TiN(100) (clean surface), bis(ethylcyclopentadienyl)ruthenium adsorbed on a full inhibitor layer of acetone (bound by acetone → C3H5O* + ½ H2; 3.4 per nm²), less one molecule per cell,, 1.78 nm² cell / transition-state theory on r²SCAN+rVV10 (remark: not checked against measurements; with estimated vibrations) / Arrhenius parameter Ea of molecular desorption at 250 °C: 1.07 eV / log10 of the pre-exponential factor for molecular desorption in s⁻¹ at 250 °C: 18.2 / log10 k_des (k_des in s⁻¹) for desorption of the intact molecule at 150 °C: 5.5 / log10 k_des (k_des in s⁻¹) for desorption of the intact molecule at 250 °C: 8.0 / log10 k_des (k_des in s⁻¹) for desorption of the intact molecule at 350 °C: 9.6
SiOCH model surface of methylated a-SiO2 (2.8 Si-CH3/nm², 1.4 OH/nm²), reaction O-H* + Ni(dmap)2 → O-Ni(dmap)* + Hdmap (Ni(dmap)2 = bis(1-dimethylamino-2-propoxo)nickel), 1.45 nm² cell, gas at 10 Pa / transition-state theory on HSE06-D3(BJ)//r²SCAN+rVV10 (remark: r2SCAN+rVV10 missed its lab check on sticking probabilities; a lower path may exist; a spin crossing wasn't calculated; one patch of a glass that a learned potential made; the slab may have a lower form) / Arrhenius Ea of the reaction from the adsorbed state at 250 °C: 0.18 eV / log k (base 10, k in s⁻¹) for the surface reaction from the adsorbed state at 250 °C: 12.2 / log10 kr (reverse reaction, kr in s⁻¹) at 250 °C: 11.2 / log10 of the fraction of impinging molecules that react at 250 °C: 0.0
hydroxylated monoclinic HfO2(-111), with 2.3 terminal OH and 2.3 bridging OH per nm², reaction RuCp2 → Ru(C5H5)* + C5H5* (RuCp2 = bis(cyclopentadienyl)ruthenium), 1.31 nm² cell, gas at 10 Pa / transition-state theory on r²SCAN+rVV10 (remark: this method missed its lab check on sticking probabilities; the adsorbed and transition states count from slightly different forms of the surface; the product can fall back, so it assumes a further step that takes 1 s; with estimated vibrations) / log10 of the net rate per site in s⁻¹ at 150 °C, for this reaction in the absence of competing ones: -20.4 / log10 of the net rate per site in s⁻¹ at 250 °C, for this reaction in the absence of competing ones: -19.0 / log10 of the net rate per site in s⁻¹ at 350 °C, for this reaction in the absence of competing ones: -18.0 / log10 of the net rate per site in s⁻¹ at 450 °C, for this reaction in the absence of competing ones: -17.3
W(110) surface covered by half a monolayer of oxygen on triply coordinated sites in a (2×1) pattern, reaction MoO2Cl2 → MoOCl2* + O* at a full inhibitor layer of aniline (bound by aniline → C6H6N* + ½ H2; 3.5 per nm²), 1.70 nm² cell / optB88-vdW//r²SCAN+rVV10 (remark: not checked against measurements) / reaction energy to the adsorbed products, relative to the separated reactants: -0.35 eV
clean Ru(0001), reaction [C4H9S]* + Al(iBu)3 → iBu* + [C4H9S]Al(iBu)2 (Al(iBu)3 = triisobutylaluminium) at a full inhibitor layer of butanethiol (bound by BuSH → C4H9S* + ½ H2; 5.7 per nm²), less one molecule per cell,, 1.57 nm² cell, gas at 10 Pa / transition-state theory on optB88-vdW//r²SCAN+rVV10 (remark: not checked against measurements; a higher saddle may lie on the way; an inhibitor lifts off the surface, over an unknown barrier; an unconfirmed saddle; with estimated vibrations) / log k (base 10, k in s⁻¹) for the surface reaction from the adsorbed state at 250 °C: -5.9